According to optB88-vdW//rev-vdW-DF2, the reaction CH3OH* → CH2OH* + H* on Mo(321) precovered with 6.3 I per nm² (1.11 nm² cell) (remark: not checked against measurements) has a surface reaction energy ΔE, each adsorbate in its own cell of 0.09 eV.
At the r2SCAN-D4//ωB97X-D3(BJ) level, the gas-phase reaction GeH₂(OCH₃)₂ + CH₃OH → GeH(OCH₃)₃ + H₂ shows a reaction enthalpy ΔHr (298 K) of -42.2 kJ mol⁻¹.
According to LAK + Landauer transport, a symmetric Σ9 (221)[11̄0] tilt boundary with W-for-Ru substitution in RuAl (CsCl prototype) (1.25 at/nm² of solute) (remark: the same calculation in r2SCAN missed its lab check on pure metals' clean boundaries; may not be converged) has an impurity-induced excess boundary resistance (resistance × area) of 0.32 fΩ m², a resistance–area product (RA) of 1.22 fΩ m², a mean electron reflection probability of 62.7 % and a Landauer conductance per unit cross-sectional area of 0.5133 ×10¹⁵ S/m².
According to PBEsol ΔSCF on r2SCAN+rVV10 geometries, a C atom (bonded to H and 2 C; one of 2 alike) of intact adsorbed (1,3-cyclohexadiene)(methylcyclopentadienyl)iridium on (2×2)-O_fcc/Ir(111) at θ_O = 0.25 (surface coverage 0.98 nm⁻²) (remark: not checked against measurements; partly dissociated, with a bond stretched by over 18%; a bond of the surface opens) has a core-level C 1s binding-energy shift (relative to C bonded to H, 2 C and Ir in gaseous Ir(MeCp)(chd), C-C 1.42 to 1.43 Å, C-Ir 2.27 Å, after adding the adsorbate-free surface's work function) of -1.16 eV.
According to HSE06 on r2SCAN geometries, an In atom (bonded to 5 O; to 6 O without the defect; 2.06 Å from the defect) at an O vacancy with one H 2.1 Å away (charge -1; as H on metal; the missing O was bonded to 3 In; the metals nearest to the vacant site are In at 1.8 Å, In at 2.1 Å, In at 2.5 Å, In at 3.7 Å and In at 3.7 Å) in amorphous In-Ga-Zn oxide (In:Ga:Zn = 3:1:2) (remark: such values missed their lab check, which had only other elements; a learned potential made the glass; the structure isn't a minimum in HSE06; it may ionize in a larger cell; metals trap two of the electrons, and in HSE06 such forms are almost never as stable as charge +1) has an indium-115 quadrupolar coupling C_Q of 277 MHz.
At the DFT (PBEsol) level, Ir/Al(111) (single adatom, 3% biaxial compression) (remark: not checked against measurements) shows an activation energy for adatom hopping along the easiest direction of 0.201 eV and an energy barrier for the exchange mechanism with a surface atom of 0.521 eV.
At the DFT (r2SCAN) level, cubic Al₃Sc [Pm3̄m] (L1₂ structure, superimposed hydrostatic tension of 2 GPa, [100] tension, other stresses relaxed, stress and strain relative to the dilated cell) shows a lowest normal-mode frequency of a small supercell at tensile strain ε = 10% (centre-of-mass translations omitted, negative for an unstable mode) of 2.43 THz.
According to r2SCAN+rVV10 on r2SCAN geometries, an excess Rh atom in non-crystalline LaAlO₃ (EF − E_VBM = Eg/2) (remark: not checked against measurements; a learned potential made the glass) has a preferred charge state of 1 e.
At the CCSD(T) with measured sublimation enthalpies and rev-vdW-DF2's formation energy of the solid level, the reaction 2 MoOCl4(g) + 2 SiH4(g) → MoSi2(s) + MoO2Cl2(g) + 3 Cl2(g) + 4 H2(g) shows a change in enthalpy on reaction, ΔH, at 298 K of 2.81 eV.
At the DFT (r2SCAN) level, a free-standing 1.48 nm diameter [100] nanowire of HfSi2 [Cmcm] (39 atoms per repeat, as Hf13Si26, 300 K, current along the wire) (remark: not checked against measurements; partly reconstructed from the ideal cut; very sensitive to the Fermi level) shows a ballistic conductance Gb of 3.61 G₀, a ballistic conductance per unit area of 0.162 ×10¹⁵ S/m², a per-area ballistic conductance ratio (G/A)/(G/A)_bulk of 0.445 and a σ/σ_bulk (same constant τ) of 0.175.
According to harmonic transition-state theory on rev-vdW-DF2, H transfer to the surface (SiH₃N(CH₃)₂* → SiH₂N(CH₃)₂* + H*) on the Si-terminated CoSi₂(111) slab with a preadsorbed Cl layer of 9.0 atoms nm⁻² (surface cell area 1.12 nm²) (remark: this method missed its lab check on clean surfaces' barriers; the surface itself rearranges; the layer rearranges into a higher form than its reference, and a lower one may exist; may include a further rebuilding of the surface; may be too fast, as any rise to the separated fragments isn't counted) has a decadic logarithm of the forward rate coefficient in s⁻¹ at 200 °C of -1.1, a decadic logarithm of the forward rate coefficient in s⁻¹ at 300 °C of 1.1, a decadic logarithm of the forward rate coefficient in s⁻¹ at 400 °C of 2.6 and a common logarithm of the reaction probability per surface collision from the gas phase at 300 °C, layer blocking not included of -11.7.
According to r2SCAN+rVV10, a C atom (bonded to 3 H and C; C-C 1.53 Å; one of 2 alike) of intact adsorbed AlEt3 on pristine tungsten (110) substrate (surface coverage 0.88 nm⁻²) (remark: at best metastable, as a reacted form is lower) has a min. C-H bond distance of 1.09 Å, a longest C–H bond of 1.10 Å and a vertical offset Δz from the highest non-H atom of the pre-adsorption surface of 3.6 Å.
At the DFT (PBEsol) level, Mn diffusion along the Σ13 (510)[001] symmetric tilt grain boundary in fcc Cu (remark: the same calculation in r2SCAN missed its lab check) shows a Q along [001] (formation + migration) of 1.08 eV, a Q along [15̄0] (formation + migration) of 2.00 eV, an activation energy in the easiest direction minus the bulk value of -0.95 eV and a Qgb,min − Q_bulk + E_seg of -1.36 eV.
At the r2SCAN ΔSCF on r2SCAN+rVV10 geometries level, a C atom (in C4H10AlO3; bonded to 3 H and C) of the adsorbed product of the step O-AlEt2* + O3 → O-AlEt(CH2CH2-OOOH)* (earlier: AlEt3 monomer binds at O-H and loses Et as C2H6) on low-cristobalite SiO₂ (101) facet terminated by single silanols at 4.9/nm² (surface coverage 0.61 nm⁻²) (remark: not checked against measurements; the product may have lower forms) shows a C 1s BE shift from gas-phase Et3Al (reference atom: C bonded to 3 H and C) of -0.31 eV, a C 1s initial-state shift with respect to C bound to 3 H and C in the gas-phase AlEt3 molecule of 0.25 eV and a final-state (screening) contribution to the C 1s binding-energy shift relative to C bonded to 3 H and C in gaseous AlEt3 of -0.56 eV.
According to HISS, v_Te in TeZn (μ_tot(q = +2) = 0 μB, μ_tot(q = +1) = 1 μB) (remark: one charge is never the lowest (negative U); one vibration describes it poorly; such values missed their lab check) has a Huang-Rhys parameter for charge state +2, from the relaxed geometry of charge state +1 of 96, a ħω_eff, charge state q = +2, along the +2/+1 configuration coordinate of 10 meV, a Huang-Rhys parameter for charge state +1, from the relaxed geometry of charge state +2 of 53, a ħω_eff, charge state q = +1, along the +2/+1 configuration coordinate of 10 meV, a photoluminescence linewidth at 0 K for recombination of a conduction-band electron with the defect in charge state +2 of 0.10 eV and a spectral width of the emission at T = 0 K (h⁺ capture, initial q = +1) of 0.25 eV.
At the HSE06 on r2SCAN+rVV10 geometries level, rs-ZnO with 8.33 cation% Li and 8.33 cation% Y (fully relaxed, single Zn₄₀Li₄Y₄O₄₈ SQS) (remark: the same calculation in r2SCAN+rVV10 missed its lab check) shows a total energy difference with respect to the wurtzite phase of 156.2 meV per formula unit.